Simulation summary

1. B2 NiMn (space group Pm-3m), (110) surface, 6.1 Å film: DFT-PBEsol density of states within about 0.2 eV of the Fermi level 0.772 states/eV per atom, spin polarisation near the Fermi level -13.30 %, largest spin moment on one atom 3.669 μB